Calculated properties

- removal of one oxygen atom from an isolated CrO2Br2 molecule to leave CrOBr2: B2GP-PLYP-D3(BJ)//ωB97X-D3(BJ) (remark: not checked against measurements; the double hybrid and the other functionals disagree; spin-contaminated) bond dissociation energy at 0 K 6.06 eV
- the gas-phase dissociation C2H3Cl → CHCl + CH2, parent molecule: chloroethylene: r2SCAN-D4//ωB97X-D3(BJ) (remark: not checked against measurements; a ground state's spin is unsure) bond dissociation energy at 0 K 6.71 eV
- removal of one fluorine atom from an isolated C2F3Br molecule to leave CF2CBr, parent molecule: bromotrifluoroethylene: CCSD(T)//ωB97X-D3(BJ) (remark: not checked against measurements) bond dissociation energy at 0 K 4.97 eV
- gas-phase dissociation InH2Et → InH2 + C2H5: ωB97M-V//ωB97X-D3(BJ) (remark: not checked against measurements) bond dissociation energy at 0 K 2.51 eV
- gas-phase dissociation WO2(OMe)2 → WO2(OMe) + OCH3: PBE0-D3(BJ)//ωB97X-D3(BJ) (remark: not checked against measurements) bond dissociation energy at 0 K 4.48 eV
- Ru(CO)4 → Ru(CO)3 + CO (gas phase): CCSD(T)//ωB97X-D3(BJ) (remark: not checked against measurements) bond dissociation energy at 0 K 1.67 eV
- removal of one oxygen atom from an isolated CHF2O molecule to leave CHF2, parent molecule: difluoromethoxy radical: r2SCAN-D4//ωB97X-D3(BJ) (remark: not checked against measurements) bond dissociation energy at 0 K 4.31 eV
- the gas-phase dissociation GeMe3(NEt2) → GeMe2(NEt2) + CH3: B2GP-PLYP-D3(BJ)//ωB97X-D3(BJ) (remark: not checked against measurements) bond dissociation energy at 0 K 3.22 eV
- the gas-phase dissociation Ta(OEt)5 → Ta(OEt)4 + OEt: B2GP-PLYP-D3(BJ)//ωB97X-D3(BJ) (remark: not checked against measurements; a structure keeps a stray imaginary mode) bond dissociation energy at 0 K 4.63 eV
- removal of one fluorine atom from an isolated TiHF3 molecule to leave TiHF2: r2SCAN-D4//ωB97X-D3(BJ) (remark: not checked against measurements) bond dissociation energy at 0 K 6.22 eV
- gas-phase dissociation BCl2(OtBu) → BCl(OtBu) + Cl: PBE0-D3(BJ)//ωB97X-D3(BJ) (remark: not checked against measurements) bond dissociation energy at 0 K 4.98 eV
- gas-phase dissociation SiCl4(PMe3) → SiCl3(PMe3) + Cl: r2SCAN-D4//ωB97X-D3(BJ) (remark: not checked against measurements) bond dissociation energy at 0 K 4.03 eV
- separation of gas-phase Co(SiCl3) into neutral Co and SiCl3 fragments: B2GP-PLYP-D3(BJ)//ωB97X-D3(BJ) (remark: not checked against measurements) bond dissociation energy at 0 K 2.69 eV
- gas-phase dissociation Pd(acac) → Pd + acac, acac: acetylacetonato: r2SCAN-D4//ωB97X-D3(BJ) (remark: not checked against measurements) bond dissociation energy at 0 K 3.02 eV
- the gas-phase dissociation CF3COMe → CF3C(O)CH2 + H, parent molecule: 1,1,1-trifluoroacetone: B2GP-PLYP-D3(BJ)//ωB97X-D3(BJ) (remark: not checked against measurements) bond dissociation energy at 0 K 4.04 eV
- removal of one chlorine atom from an isolated CoCl2(AsH3) molecule to leave CoCl(AsH3): ωB97M-V//ωB97X-D3(BJ) (remark: not checked against measurements) bond dissociation energy at 0 K 3.53 eV
- gas-phase dissociation Me2C=CH2 → CH3C(CH)CH3 + H, parent molecule: isobutene: B2GP-PLYP-D3(BJ)//ωB97X-D3(BJ) (remark: not checked against measurements) bond dissociation energy at 0 K 4.72 eV
- removal of one chlorine atom from an isolated MoOCl(NH2) molecule to leave MoO(NH2): ωB97M-V//ωB97X-D3(BJ) (remark: not checked against measurements; a ground state's spin is unsure) bond dissociation energy at 0 K 4.45 eV
- removal of one iodine atom from an isolated HfI4 molecule to leave HfI3: ωB97M-V//ωB97X-D3(BJ) (remark: not checked against measurements) bond dissociation energy at 0 K 3.58 eV
- the gas-phase dissociation FeH(CO)2 → Fe(CO)2 + H: B2GP-PLYP-D3(BJ)//ωB97X-D3(BJ) (remark: not checked against measurements; the double hybrid and the other functionals disagree; a ground state's spin is unsure; spin-contaminated) bond dissociation energy at 0 K 1.60 eV
- the gas-phase dissociation MoCl4(OEt) → MoCl3(OEt) + Cl: PBE0-D3(BJ)//ωB97X-D3(BJ) (remark: not checked against measurements) bond dissociation energy at 0 K 2.40 eV
- Ge(OH)4 → Ge(OH)3 + OH (gas phase): ωB97M-V//ωB97X-D3(BJ) (remark: not checked against measurements) bond dissociation energy at 0 K 4.42 eV
- gas-phase dissociation BCl2(NMe3) → BCl(NMe3) + Cl: PBE0-D3(BJ)//ωB97X-D3(BJ) (remark: not checked against measurements) bond dissociation energy at 0 K 4.61 eV
- gas-phase dissociation MoCp(CO)2 → MoCp(CO) + CO: r2SCAN-D4//ωB97X-D3(BJ) (remark: not checked against measurements; a ground state's spin is unsure) bond dissociation energy at 0 K 2.37 eV